First-principles data

crystal & case & functional & remark & log₁₀ of the overall single-step unimolecular decomposition rate (s⁻¹) at 100 °C & log₁₀ of the overall single-step unimolecular decomposition rate (s⁻¹) at 200 °C & log₁₀ of the overall single-step unimolecular decomposition rate (s⁻¹) at 300 °C & log₁₀ of the overall single-step unimolecular decomposition rate (s⁻¹) at 400 °C & temperature at which the total single-step unimolecular decomposition rate constant reaches 0.01 s⁻¹ [°C] \\
\hline
gaseous SiH2Cl2 & 10 Pa in 100 Pa of N2 & unimolecular rate theory on PBE0-D3(BJ) & the same calculation in ωB97M-V missed its lab check on main-group rates & -25.6 & -17.4 & -12.1 & -8.4 & 715 \\